First-principles data

Crystal & Space group & Method & Unscreened plasma energy of free electrons [eV] & Least unscreened plasma energy over polarisations [eV] & Lowest plasmon [eV] & Plasmonic quality −ε1/ε2 at 633 nm & Sunlight absorbed by an opaque piece [%] & Daylight through a 10 nm film [%] \\
\hline
tetragonal Mg₂InSn₃ intermetallic & P4/mmm & DFT (r2SCAN) & 7.96 & 6.19 & 12.51 & 1.5 & 16 & 14 \\